DFT results

With rev-vdW-DF2, we obtain for solid Au3(C5HF6N2)3 (C5HF6N2 has SMILES FC(F)(F)c1cc(C(F)(F)F)[n-]n1) (molecular solid crystallizing in P-1, primitive cell containing 2 formula units) a mean Au-N bond length of 2.006 Å, a shortest intermolecular F-H contact of 2.36 Å, a shortest intermolecular F-F contact of 2.64 Å, a shortest intermolecular F-C contact of 3.04 Å and a shortest intermolecular Au-Au contact of 3.89 Å.